First-principles data

## amorphous-phase InGaZnO<sub>4</sub>, 12 O atoms (those within 4 Å of the defect) at an O vacancy holding one H (charge +1; as H on metal; the missing O was bonded to 2 In, 1 Ga and 1 Zn; nearest metals Ga at 1.7 Å, In at 2.4 Å, Zn at 2.6 Å, In at 2.8 Å and Zn at 3.2 Å)
r2SCAN meta-GGA results
remark: not checked against measurements; a learned potential made the glass; without the cell's charged background, about 0.2 eV higher per unit of positive charge
mean O 1s binding energy shift in the initial-state approximation, relative to the same atoms without the defect: 0.10 eV